amorphous gallium-zinc oxide (2:1 Ga:Zn), O atom (of those within 4 Å) whose 1s level changes most at an O vacancy (charge +2) by LAK on r2SCAN geometries (remark: such values missed their lab check; a learned potential made the glass; some sites include a lasting rearrangement of the glass) → mean abs(C_Q) of ¹⁷O over 34 sites 4.68 MHz, minimum absolute nuclear quadrupole coupling constant C_Q of oxygen-17 among 34 sites 2.20 MHz, max abs(C_Q) of ¹⁷O over 34 sites 6.97 MHz, 1σ width of the distribution of oxygen-17 quadrupolar coupling (C_Q) magnitudes over 34 sites 1.19 MHz, mean magnitude of the ¹⁷O quadrupolar coupling constant C_Q over the 14 sites coordinated by 2 Ga and 1 Zn 4.94 MHz, mean magnitude of the ¹⁷O quadrupolar coupling constant C_Q over the 3 sites coordinated by 2 Ga and 2 Zn 2.54 MHz